Calculated properties

Formula, Case, Theory, Remark, Shortest bond from adsorbate O to surface Hf [Å], "Shortest hydrogen bond (O-H···O, from the surface's H to the acceptor) [Å]", Largest change in Co-C bond length on adsorption [Å], Largest change in Co-N bond length on adsorption [Å]
Co(CO)3(NO) on amorphous HfO2 with 6.7 OH/nm², "intact molecule, surface coverage 0.84 nm^-2", r2SCAN+rVV10, "one small patch, and a learned potential made the glass", 2.73, 2.22, -0.014, 0.012